the gas-phase dissociative ionization e⁻ + IrClBr3 → IrClBr2⁺ + Br + 2 e⁻ by PBE0-D3(BJ)//ωB97X-D3(BJ) (remark: not checked against measurements; a ground state's spin is unsure) → 0 K thermochemical limit for the reaction 11.02 eV
the gas-phase dissociative ionization e⁻ + MoCp(allyl) → Mo(allyl) + Cp⁺ + 2 e⁻ by ωB97M-V//ωB97X-D3(BJ) (remark: not checked against measurements; a ground state's spin is unsure) → 0 K thermochemical limit for the reaction 12.68 eV
the gas-phase dissociative ionization e⁻ + SiHClBrI → SiHClBr⁺ + I + 2 e⁻ by CCSD(T)//ωB97X-D3(BJ) (remark: not checked against measurements) → 0 K thermochemical limit for the reaction 10.76 eV
dissociative attachment process e + CH2FCH=CH2 → H⁻ + CHFCHCH2 in the gas phase, parent molecule: 3-fluoropropene by PBE0-D3(BJ)//ωB97X-D3(BJ) (remark: not checked against measurements) → 0 K thermochemical limit for the reaction 2.75 eV
gas-phase ion-pair formation e⁻ + MoCl4(OMe) → MoCl4⁻ + OCH3⁺ (rearranged) + e⁻ by B2GP-PLYP-D3(BJ)//ωB97X-D3(BJ) (remark: not checked against measurements) → 0 K thermochemical limit for the reaction 6.99 eV
gas-phase dissociative electron attachment e⁻ + GeMe(SiH3) → GeMe + SiH3⁻ by r2SCAN-D4//ωB97X-D3(BJ) (remark: not checked against measurements) → 0 K thermochemical limit for the reaction 0.99 eV
the gas-phase ion-pair formation e⁻ + MoCl(CO) → Mo(CO)⁺ + Cl⁻ + e⁻ by PBE0-D3(BJ)//ωB97X-D3(BJ) (remark: not checked against measurements) → 0 K thermochemical limit for the reaction 7.70 eV
gas-phase dissociative electron attachment e⁻ + Zr(NEtMe)3 → Zr(NEtMe)2⁻ + NEtMe by B2GP-PLYP-D3(BJ)//ωB97X-D3(BJ) (remark: not checked against measurements; spin-contaminated) → 0 K thermochemical limit for the reaction 3.66 eV
the gas-phase ion-pair formation e⁻ + WHF3 → WHF2⁺ + F⁻ + e⁻ by r2SCAN-D4//ωB97X-D3(BJ) (remark: not checked against measurements) → 0 K thermochemical limit for the reaction 10.50 eV
gas-phase dissociative ionization e⁻ + Al(OMe) → Al + OCH3⁺ (rearranged) + 2 e⁻ by B2GP-PLYP-D3(BJ)//ωB97X-D3(BJ) (remark: not checked against measurements) → 0 K thermochemical limit for the reaction 12.22 eV
reaction (CF3)2CO(g) + e⁻ → CF3CO⁺(g) + CF3(g) + 2e⁻, parent molecule: hexafluoroacetone by B2GP-PLYP-D3(BJ)//ωB97X-D3(BJ) (remark: this method's mean absolute error is over its lab check's limit) → 0 K thermochemical limit for the reaction 11.96 eV
electron-impact cracking of SnF2(NH2)2 gas to SnF(NH2)2⁺ + F + 2e⁻ by ωB97M-V//ωB97X-D3(BJ) (remark: not checked against measurements) → 0 K thermochemical limit for the reaction 12.44 eV
electron-attachment-induced fragmentation of vapor-phase NiF2 into NiF⁻ and neutral F by B2GP-PLYP-D3(BJ)//ωB97X-D3(BJ) (remark: not checked against measurements; a ground state's spin is unsure) → 0 K thermochemical limit for the reaction 3.73 eV
the gas-phase dissociative electron attachment e⁻ + c-C4H2F4 → C4HF4⁻ (SMILES FC1(F)[C]=CC1(F)F) + H, parent molecule: 3,3,4,4-tetrafluorocyclobutene by CCSD(T)//ωB97X-D3(BJ) (remark: not checked against measurements) → 0 K thermochemical limit for the reaction 2.29 eV
gas-phase reaction e + AlHI2 → AlI2 + H⁺ + 2e by PBE0-D3(BJ)//ωB97X-D3(BJ) (remark: not checked against measurements) → 0 K thermochemical limit for the reaction 16.81 eV
electron-attachment-induced fragmentation of vapor-phase CF3SO3H into CF3SO3⁻ and neutral H, parent molecule: trifluoromethanesulfonic acid by ωB97M-V//ωB97X-D3(BJ) (remark: not checked against measurements) → 0 K thermochemical limit for the reaction -0.62 eV
the gas-phase dissociative ionization e⁻ + RuO2Br → RuOBr⁺ + O + 2 e⁻ by B2GP-PLYP-D3(BJ)//ωB97X-D3(BJ) (remark: not checked against measurements; a ground state's spin is unsure) → 0 K thermochemical limit for the reaction 14.15 eV
electron-induced cleavage of a free SiF3(NH3) molecule into neutral SiF3, the NH3⁺ fragment ion and 2 outgoing electrons by r2SCAN-D4//ωB97X-D3(BJ) (remark: not checked against measurements) → 0 K thermochemical limit for the reaction 10.44 eV
Cl⁻ + TiCl(OH)2⁺ ion-pair channel of gas-phase TiCl2(OH)2 under electron impact by B2GP-PLYP-D3(BJ)//ωB97X-D3(BJ) (remark: not checked against measurements) → 0 K thermochemical limit for the reaction 8.45 eV
the gas-phase dissociative ionization e⁻ + TaCl4(NSi2H6) → TaCl3(NSi2H6)⁺ + Cl + 2 e⁻ by PBE0-D3(BJ)//ωB97X-D3(BJ) (remark: not checked against measurements) → 0 K thermochemical limit for the reaction 10.25 eV
the gas-phase dissociative electron attachment e⁻ + AlMe2(NEtMe) → AlMe(NEtMe) + CH3⁻ by r2SCAN-D4//ωB97X-D3(BJ) (remark: not checked against measurements) → 0 K thermochemical limit for the reaction 3.41 eV
gas-phase dissociative ionization e⁻ + SiBr(NMe2)3 → SiBr(NMe2)2⁺ + NMe2 + 2 e⁻ by ωB97M-V//ωB97X-D3(BJ) (remark: not checked against measurements) → 0 K thermochemical limit for the reaction 9.93 eV
gas-phase ion-pair formation e⁻ + W(O)Me2 → W(O)Me⁺ + CH3⁻ + e⁻ by B2GP-PLYP-D3(BJ)//ωB97X-D3(BJ) (remark: not checked against measurements; a ground state's spin is unsure) → 0 K thermochemical limit for the reaction 10.70 eV
gas-phase ion-pair formation e⁻ + SnEtCl3 → SnEtCl2⁺ + Cl⁻ + e⁻ by B2GP-PLYP-D3(BJ)//ωB97X-D3(BJ) (remark: not checked against measurements) → 0 K thermochemical limit for the reaction 7.83 eV